Formula; Space group; Case; Functional; Remark; Result
ordered Hf0.5Zr0.5O2; #7; N_i center, orthorhombic (polar), alternately stacked (001) planes of Hf and Zr, defect charge +3, C1 point symmetry; RPBE at r2SCAN's lattice; -; mean distance from N to 3 O neighbours (for the defect's N) 1.438 Å
clean Ru(0001); -; "reaction [C5H7O2]* + HfCp2Cl2 → Cl* + [C5H7O2]Hf(C5H5)2Cl* (HfCp2Cl2 = dichlorobis(cyclopentadienyl)hafnium) at a full inhibitor layer of acetylacetone (enol) (bound by Hacac → C5H7O2* + ½ H2; 2.5 per nm²), lateral cell area 1.57 nm², under 10 Pa of gas"; transition-state theory on optB88-vdW//r2SCAN+rVV10; "not checked against measurements; an unconfirmed saddle; with estimated vibrations"; "Arrhenius activation energy of the reaction from the adsorbed state (250 °C) 0.98 eV; log10 of the rate constant of the reaction from the adsorbed state in s⁻¹ (250 °C) 2.2; log10 of the reverse rate constant in s⁻¹ (250 °C) 0.4; log10 of the forward rate per site in s⁻¹, ignoring the reverse reaction (250 °C) -1.7"
InGaZnO4 in a low-density amorphous state at 5.24 g/cm³; -; "Zn atom (bonded to 4 O; 3.94 Å from the defect) at an O vacancy (charge +2; the missing O was bonded to 2 Ga and 2 Zn; nearest metals Zn at 1.8 Å, Zn at 2.5 Å, Ga at 2.5 Å, Ga at 2.6 Å and Zn at 3.5 Å)"; DFT-r2SCAN; "not checked against measurements; a learned potential made the glass; includes a lasting rearrangement of the glass; without the cell's charged background, about 0.2 eV higher per unit of positive charge; with the core hole its sign may differ"; "initial-state Zn 1s binding-energy shift (relative to its element's mean in the defect-free film) 0.19 eV; initial-state Zn 1s binding-energy shift (relative to the same atom without the defect) -0.09 eV"
Mo(110), with half a layer of O in threefold hollows (2×1); -; "C atom (in CH3S; bonded to 3 H and S) of reacted MeSH (split into CH3S (on Mo) and H (on Mo)), coverage 0.89 per nm²"; RPBE ΔSCF on r2SCAN+rVV10 geometries; "not checked against measurements; other products may be lower"; core-level C 1s binding-energy shift (relative to C bonded to 3 H and S in gaseous MeSH, after adding the adsorbate-free surface's work function) -2.07 eV
wurtzite aluminium nitride; -; Ca_Al center, total magnetic moment 2 μB for q = +1 and 1 μB for q = 0; DFT-r2SCAN; "from an extrapolated curve; such values missed their lab check"; "relaxation energy (charge +1, from the geometry of charge 0) 0.37 eV; Huang Rhys factor (charge +1, from the geometry of charge 0) 6.2"
clean Si-Co-Si trilayer-terminated CoSi2(111); -; "O atom (in CO; bonded to C) of reacted Co(CO)3(NO) (split into C2CoNO3 (on Co and Si) and CO (on Co)), surface coverage 0.91 nm⁻²"; r2SCAN ΔSCF on r2SCAN+rVV10 geometries; "its lab check passed, but had no case like this; other products may be lower"; core-level O 1s binding energy (from the Fermi level, calibrated to one measured line) 531.96 eV
adsorbate-free GaN(10-10); -; "reaction AlCl3(g) → AlCl2* + Cl* (dissociative adsorption; AlCl2 goes to the N atom and Cl to the Ga atom) at two top atoms that surface each other across a trough (bare Ga and bare N), A = 1.32 nm² per surface cell"; RPBE//r2SCAN+rVV10; not checked against measurements; "adsorption energy before reaction (negative if bound) -2.00 eV; reaction energy (from the separated reactants to the product) -1.90 eV"
non-crystalline SiO2 carrying 4.1 OH per nm² of surface; -; "Cl atom (in Cl3Ta; bonded to Ta; accepting an H bond from O; Cl-Ta 2.37 Å) of the adsorbed product of the step O-H* + O-TaCl4* → (O)2TaCl3* + HCl (earlier: TaCl5 binds at O-H and loses Cl as HCl), surface coverage 0.69 nm⁻²"; r2SCAN+rVV10; "one small patch, and a learned potential made the glass; the surface is metastable, as it has a lower form; the product may have lower forms"; "hydrogen-bond length from H to its acceptor (accepted from O) 2.59 Å; height above the adsorbate-free surface's top heavy atom 2.1 Å"
amorphous In-Ga-Zn oxide (In:Ga:Zn = 2:1:1); -; "Ga atom (bonded to 5 O; to 4 O without the defect; 3.85 Å from the defect) at interstitial H (charge +1; as a hydroxyl; nearest metals Ga at 2.3 Å, In at 2.4 Å, Ga at 2.5 Å, Ga at 2.8 Å and In at 3.0 Å)"; LAK on r2SCAN geometries; "such values missed their lab check; a learned potential made the glass"; quadrupole coupling C_Q of ⁷¹Ga -28.5 MHz
O adatom on clean TaC(100); -; coverage of 0.78 nm⁻²; r2SCAN+rVV10; "this method missed its lab check; a bond of the surface opens"; "adsorption energy (negative if bound) -6.22 eV; adsorption energy (against half a free O2 molecule) -3.39 eV"
hydroxylated α-Al2O3(0001), with 15.3 bridging OH per nm²; -; Al atom (bonded to 3 C, and to O of the surface) of intact adsorbed AlMe3, coverage 0.73 per nm²; r2SCAN on r2SCAN+rVV10 geometries; -; "Bader charge of Al (ground state) 2.33 e; Bader charge of Al (with the core hole, counting its charge) 2.42 e; adsorbate's gain of Bader electrons with the core hole (which overstates the charge transfer) 0.16"
amorphous In-Ga-Zn oxide (In:Ga:Zn = 1:2:1); -; "Ga atom (neighbours O at 1.79, 1.81 and 1.86 Å; nearest metal Ga at 2.78 Å; 1.91 Å from the defect) at an O vacancy (charge +1; the missing O was bonded to 2 Ga and 1 Zn; nearest metals Ga at 1.9 Å, Zn at 1.9 Å, Ga at 1.9 Å, Ga at 3.1 Å and Ga at 3.3 Å)"; LAK on r2SCAN geometries; "a learned potential made the glass; the structure isn't a minimum in HSE06; this form is never the stable one in HSE06"; "net s spin on the atom (in its PAW sphere) 0.026 electrons; net p spin on the atom (in its PAW sphere) 0.045 electrons; net d spin on the atom (in its PAW sphere) 0.008 electrons"
NH2/NH-terminated β-Si3N4(0001) (6.0 NH2 nm⁻², 6.0 NH nm⁻²); -; "band of the bend of NH bonded to two Si (the lower in wavenumber of 2 such; one mode per cell) at the reacting site before the step N-H* + SiMe3Cl → N-SiMe2Cl* + CH4, in-plane cell area of 1.5 nm²"; HSE06-D3(BJ); "such values missed their lab check in r2SCAN+rVV10; less sure, as it couples to atoms that were held"; harmonic wavenumber 784 cm-1
N_O in amorphous Ga-Zn oxide (Ga:Zn = 1:5); -; at an O site with original bond lengths of 1.88 and 1.90 Å (Zn–O) and 1.98 Å (Ga–O); DD-PBE0; "a learned potential made the glass; not checked against measurements, and a related check on crystals missed; a single hole may be bound too weakly; one site in one model; includes a lasting rearrangement of the glass"; "transition level below conduction band (+1/0) 0.93 eV; transition level below conduction band (0/-1) 1.15 eV; transition level above valence band (+1/0) 2.70 eV; transition level above valence band (0/-1) 2.48 eV"
zinc blende Si0.5Ge0.5; -; B_i center, an ordered alloy, charge +1, C3v symmetry, local vibrational mode: the 3rd highest of 3 found about its light atoms, mostly of atoms other than the defect's B, 2-fold degenerate, in a phonon gap; DFT-r2SCAN; "the structure may be metastable in r2SCAN; further local modes may be missing"; "share of the mode's kinetic energy (on a Ge 2.34 Å from the defect's B, the highest in share of 3 such) 0.03; share of the mode's kinetic energy (on a Ge 2.34 Å from the defect's B, the 2nd highest in share of 3 such) 0.02; share of the mode's kinetic energy (on a Ge 2.34 Å from the defect's B, the 3rd highest in share of 3 such) 0.02"
hydroxylated monoclinic HfO2(-111), with 2.3 terminal OH and 2.3 bridging OH per nm²; -; "I atom (bonded to Hf of the surface; accepting an H bond from O) of reacted HfI4 (split into HfI3 (on Hf and O) and I (on Hf)), coverage 0.76 per nm²"; r2SCAN ΔSCF on r2SCAN+rVV10 geometries; "not checked against measurements; other products may be lower"; "core-level I 3d5/2 binding-energy shift (relative to I bonded to Hf in gaseous HfI4) -2.92 eV; initial-state part of the I 3d5/2 shift (relative to I bonded to Hf in gaseous HfI4) -2.00 eV; final-state (screening) part of the I 3d5/2 shift (relative to I bonded to Hf in gaseous HfI4) -0.92 eV"
isolated system of one neutral lithium atom and one neutral potassium atom; -; state: lowest found, energy reference: free atoms; scalar-relativistic MP2; not checked against measurements; "interaction energy (2 Å apart) 1.195 eV; interaction energy (2.2 Å apart) 0.614 eV; interaction energy (2.4 Å apart) 0.179 eV; interaction energy (2.6 Å apart) -0.136 eV; interaction energy (2.8 Å apart) -0.345 eV"
clean Ge(100)-p(2×2) surface with asymmetric dimers; -; "surface Ge atom (bonded to 3 Ge, and to O of the adsorbate; 0.6 Å below the adsorbate-free surface's top heavy atom) beside intact adsorbed acetylacetone (enol), surface coverage 0.78 nm⁻²"; r2SCAN+rVV10; -; "shortest bond length Ge-Ge 2.44 Å; longest bond length Ge-Ge 2.48 Å; bond length Ge-O (to the adsorbate) 1.87 Å"
copper; #225; decohesion at a (111) layer of antimony atoms substituting for copper, 4.52 Sb atoms/nm² (1 per 4 primitive surface cells), charge-neutral supercell, cleaved between atomic layers 2.06 Å apart; PBEsol on rescaled r2SCAN geometries; not checked against measurements; "change in the rigid work of separation per Sb atom (from the pure crystal's) -1.44 eV; peak traction (in rigid separation, estimated at r2SCAN's peak opening) 17.0 GPa; relative change in the peak traction (from the pure crystal's, estimated at r2SCAN's peak opening) -28.5 %"
3C-carborundum; #216; carbon-site vanadium, charge state +3, off-site V (interstitial–vacancy-like), free-carrier scattering neglected, defect concentration 1×10²⁰ cm⁻³; HSE06 (partly with r2SCAN force constants) + T-matrix and Boltzmann transport; "the same calculation in r2SCAN missed its lab check on dopants that give free carriers; the defect's scattering is probably a little low; may not be converged in the phonon mesh"; "reduction of the lattice thermal conductivity at 300 K 67 %; added thermal resistivity at 300 K 3.8 m K/kW"
amorphous oxide with a metal composition of In:Ga:Zn = 5:1:3; -; "O atom (neighbours In at 2.16 Å (which has 4 O), In at 2.17 Å (5 O), In at 2.23 Å (6 O), In at 2.23 Å (6 O); 3.74 Å from the defect) at an O vacancy (charge +1; the missing O was bonded to 4 In; nearest metals In at 2.0 Å, In at 2.3 Å, In at 2.4 Å, In at 2.6 Å and In at 3.7 Å)"; DFT-r2SCAN; "not checked against measurements; a learned potential made the glass; it may ionize in a larger cell; this form is never the stable one in HSE06"; "isotropic ¹⁷O hyperfine coupling -33.8 MHz; principal ¹⁷O hyperfine value (smallest in size) -25.4 MHz; principal ¹⁷O hyperfine value (middle in size) -25.7 MHz; principal ¹⁷O hyperfine value (largest in size) -50.3 MHz"
copper dialuminide; #140; Ta_Al center; DFT-r2SCAN; -; "Bader charge of Ta 0.10 e; magnetic moment of Ta 0.0 μB; relaxation volume 1.3 Å³; shortest Ta-Al distance 2.66 Å; shortest Ta-Cu distance 2.70 Å"
H2O2 + Te(GeH3)(GeH2OH) → H2O + Te(GeH3)(OGeH2OH) (in water); -; 1 molar in pure water, molecules treated as undissociated, explicit solvent omitted; ωB97M-V/SMD//B3LYP-D4; checked against only a few measurements; "Gibbs energy of reaction at 25 °C -234.6 kJ/mol; electronic energy of reaction -248.2 kJ/mol"
amorphous oxide with a metal composition of In:Ga:Zn = 3:2:1; -; "In atom (bonded to 5 O; to 6 O without the defect; 3.15 Å from the defect) at interstitial H (charge +1; as a hydroxyl; nearest metals Ga at 2.4 Å, Zn at 2.5 Å, Ga at 3.1 Å, In at 3.2 Å and Zn at 3.7 Å)"; HSE06 on r2SCAN geometries; "such values missed their lab check, which had only other elements; a learned potential made the glass"; quadrupole coupling C_Q of ¹¹⁵In 250 MHz